When KRbHg7 (P3m1, No. 156) is calculated with DFT (PBEsol) (remark: doubtful), the lattice constant a is 6.761 Å.

We ran DFT (PBE) on a W-for-vanadium substitution in Cu3Au-type VPt3 (1 in 8) and found that its lattice constant a is 3.928 Å, its mean distance from the doped site to its 12 nearest neighbours is 2.771 Å and its change in volume per atom is 0.670 %.

When a C-for-Ge substitution (next to 1 Si and 3 Sn) in ordered Si0.5Ge0.25Sn0.25 (P3m1, No. 156) (1 in 8) is calculated with DFT-LDA, the lattice constant a is 3.989 Å, the lattice constant c is 13.13 Å, the mean distance from the doped site to its 4 nearest neighbours is 2.159 Å and the change in volume per atom is -3.569 %.

When HfTiNO (R3m) is calculated with DFT (PBEsol), the lattice constant a is 3.106 Å and the lattice constant c is 15.15 Å.

We ran DFT (PBE) on a (100) film of WO2 (about 10 Å thick) and found that its lattice constant a is 2.702 Å, its lattice constant b is 4.992 Å, its mean distance to the nearest neighbour is 1.941 Å and its height between the outermost atoms is 10.08 Å.

We ran rev-vdW-DF2 on BiSb3Se6 (Cm, No. 8) and found that its lattice constant a is 7.082 Å, its lattice constant b is 4.090 Å and its lattice constant c is 19.18 Å.

We ran DFT (PBEsol) on Ru substituting for Ta in LaTaO4 (Cmc21) (1 in 4) and found that its lattice constant a is 3.909 Å, its lattice constant b is 14.53 Å, its lattice constant c is 5.569 Å, its mean distance from the doped site to its 6 nearest neighbours is 1.950 Å and its change in volume per atom is -2.475 %.

When a P-for-S substitution in Cd3SSe2 (P-3m1, No. 164) (1 in 4) is calculated with DFT (r2SCAN), the lattice constant a is 3.966 Å, the lattice constant c is 9.749 Å, the mean distance from the doped site to its 6 nearest neighbours is 2.717 Å and the change in volume per atom is 0.046 %.

We ran DFT (PBEsol) on SrBiSbO6 (P312, No. 149) and found that its lattice constant a is 5.439 Å, its lattice constant c is 5.351 Å, its density is 6.231 g/cm³, its mean distance to the nearest neighbour is 2.080 Å and its shortest distance between two atoms is 2.009 Å.

We ran DFT (PBE) on Sn substituting for In (next to 3 P and 1 Sb) in In4P2AsSb (R3m) (25% Sn) and found that its lattice constant a is 4.463 Å, its lattice constant c is 42.33 Å, its mean distance from the doped site to its 4 nearest neighbours is 2.717 Å and its change in volume per atom is 2.676 %.

When Sb substituting for Si in Cd2GeSiO6 (R3) (1 in 4) is calculated with DFT (r2SCAN), the lattice constant a is 5.072 Å, the lattice constant c is 15.24 Å, the mean distance from the doped site to its 6 nearest neighbours is 2.007 Å and the change in volume per atom is 4.552 %.

When Sc5InN6 (C2/m, No. 12) is calculated with DFT (r2SCAN), the lattice constant a is 14.00 Å, the lattice constant b is 3.212 Å, the lattice constant c is 6.400 Å, the density is 5.020 g/cm³, the mean distance to the nearest neighbour is 2.238 Å and the β of the conventional cell is 103.2 °.

When a Te-for-S substitution in a sheet of Hf3Se5S (1 in 4) is calculated with DFT (r2SCAN), the lattice constant a is 6.510 Å, the height between the outermost atoms is 3.476 Å, the mean distance from the doped site to its 3 nearest neighbours is 2.890 Å and the change in area per atom is 0.769 %.

We ran DFT (PBE) on a Cu-for-Ni substitution (site 2 of 2) in Ni2HfTiO6 (R3, No. 146) (1 in 8) and found that its lattice constant a is 5.215 Å, its lattice constant c is 13.90 Å, its mean distance from the doped site to its 6 nearest neighbours is 2.153 Å and its change in volume per atom is 0.441 %.

As measured, Cu2O (Pn-3m) has a = 4.27 Å (cubic, 300 K). We ran DFT (r2SCAN) on Cu2O (Pn-3m) and found that its lattice constant a is 4.257 Å.

When a (100) film of ordered Sn0.5Ge0.5O2 (about 10 Å thick ({110} on the underlying tetragonal axes)) is calculated with DFT (PBEsol), the lattice constant a is 3.061 Å, the lattice constant b is 6.562 Å, the mean distance to the nearest neighbour is 1.913 Å and the height between the outermost atoms is 9.148 Å.

We ran DFT (r2SCAN) on Mn3Co2Ni7 (P2/m, No. 10) and found that its lattice constant a is 5.031 Å, its lattice constant b is 3.590 Å and its lattice constant c is 7.869 Å.

When CoNiAl5 (Cm) is calculated with DFT (PBEsol), the lattice constant a is 8.706 Å, the lattice constant b is 2.779 Å, the lattice constant c is 7.907 Å, the density is 4.388 g/cm³, the mean distance to the nearest neighbour is 2.504 Å and the β of the conventional cell is 92.59 °.

When ordered In0.75Ga0.25Te (I422, No. 97) is calculated with DFT (PBEsol), the lattice constant a is 8.171 Å, the lattice constant c is 7.045 Å, the density is 6.527 g/cm³, the mean distance to the nearest neighbour is 2.987 Å and the mean distance from In to its 4 nearest neighbours is 3.038 Å.

We ran DFT (PBEsol) on TiMoN (I41md, No. 109) and found that its lattice constant a is 4.190 Å and its lattice constant c is 8.083 Å.

When SnGe2WO8 (Cmm2, No. 35) is calculated with DFT (PBEsol), the lattice constant a is 6.459 Å, the lattice constant b is 6.469 Å and the lattice constant c is 6.217 Å.

We ran DFT (PBEsol) on Zn substituting for Al in InAlS3 (R32) (1 in 6) and found that its lattice constant a is 6.307 Å, its lattice constant c is 17.00 Å, its mean distance from the doped site to its 6 nearest neighbours is 2.534 Å and its change in volume per atom is 0.467 %.

When a Hg-for-Zn substitution (site 1 of 5) in ordered ZnSe0.2Te0.8 (R3m, No. 160) (1 in 20) is calculated with DFT (PBEsol), the lattice constant a is 4.250 Å, the lattice constant c is 51.95 Å, the mean distance from the doped site to its 4 nearest neighbours is 2.758 Å and the change in volume per atom is 1.143 %.

When CdZn3S2Se2 (Cm, No. 8) (under +2.4% of biaxial strain in the (11-20) plane (on the ordered crystal's own axes)) is calculated with DFT (PBEsol), the lattice constant a is 7.026 Å, the lattice constant b is 3.889 Å and the lattice constant c is 13.52 Å.

We ran DFT (PBEsol) on Nb3AsP2 (Cm, No. 8) and found that its lattice constant a is 15.21 Å, its lattice constant b is 3.357 Å, its lattice constant c is 10.10 Å and its β of the conventional cell is 131.5 °.

We ran DFT (r2SCAN) on a H-for-O substitution (4-fold site) in HfTiZr2O8 (Fmm2, No. 42) (1 in 16) and found that its lattice constant a is 7.353 Å, its lattice constant b is 6.905 Å, its lattice constant c is 10.38 Å, its mean distance from the doped site to its nearest neighbour is 1.901 Å and its change in volume per atom is -0.316 %.

We ran DFT (PBEsol) on Ru3PtO8 (Cmmm, No. 65) and found that its lattice constant a is 6.326 Å, its lattice constant b is 6.354 Å and its lattice constant c is 6.226 Å.

When Si3Ge2Sn (P3m1) is calculated with DFT (PBEsol), the lattice constant a is 4.033 Å, the lattice constant c is 9.895 Å, the density is 4.149 g/cm³, the mean distance to the nearest neighbour is 2.428 Å and the shortest distance between two atoms other than H is 2.396 Å.

When a Cd-for-In substitution in ordered InSb0.25As0.75 (P-43m, No. 215) (12.5% Cd) is calculated with DFT (PBEsol), the lattice constant a is 6.189 Å, the mean distance from the doped site to its 4 nearest neighbours is 2.656 Å and the change in volume per atom is -0.610 %.

When Sr substituting for Y in YB6 (Pm-3m) (1 in 8) is calculated with DFT (PBE), the lattice constant a is 4.108 Å, the mean distance from the doped site to its 24 nearest neighbours is 3.028 Å and the change in volume per atom is 0.788 %.

When an O-for-N substitution (site 2 of 2) in Hf5ZrN6 (C2/m, No. 12) (5.56% O) is calculated with DFT (PBEsol), the lattice constant a is 5.511 Å, the lattice constant b is 9.547 Å, the lattice constant c is 5.521 Å, the mean distance from the doped site to its 6 nearest neighbours is 2.326 Å and the change in volume per atom is 0.111 %.

We ran DFT-LDA on a Sb-for-Nb substitution (site 3 of 3) in ordered Ta0.25Nb0.75N (Pmm2, No. 25) (8.33% Sb) and found that its lattice constant a is 2.928 Å, its lattice constant b is 5.744 Å, its lattice constant c is 5.064 Å, its mean distance from the doped site to its 6 nearest neighbours is 2.361 Å and its change in volume per atom is 1.406 %.